Compound	Space group	System	Functional	Remark	Result
gallium(III) nitride	-	Rh interstitial, charge 0, spin 1/2, about C1 symmetry, nucleus: Ga with 4 N at 1.91 to 1.95 Å, 4.16 Å from the atom with the most spin	DD-PBE0 on HSE06 geometries	-	nuclear quadrupole coupling constant (NQCC) of gallium-69 -4.15 MHz; site spin magnetisation (Voronoi-cell integration) 0.009 electrons
β-Ga2O3	C2/m	As on Ga's site, charge +1, spin 1/2, on the Ga site with 4 O at a mean 1.84 Å, about Cs symmetry, nucleus: Ga with 6 O at 1.92 to 2.11 Å, 3.54 Å from the atom with the most spin, mean of 2 alike	HSE06 hybrid DFT	this charge is never the stable one	nuclear quadrupole coupling constant (NQCC) of gallium-69 18.6 MHz; quadrupole asymmetry parameter 0.81; site spin magnetisation (Voronoi-cell integration) 0.006 electrons; s contribution to the site's PAW-sphere spin magnetisation 0.003 electrons; net p-electron spin within the atom's projector augmented-wave sphere 0.003 electrons; atomic d spin population ρ_d (PAW sphere) 0.001 electrons